Compound	Symmetry	Method	Remark	Energy relative to the composition-weighted average of Sr2MgBi2 and Sr2MgP2 in their Cmc21 forms [meV/atom]
Sr4Mg2Bi3P	Cm	DFT (LDA)	doubtful: it includes the strain energy of another functional's geometry	17.88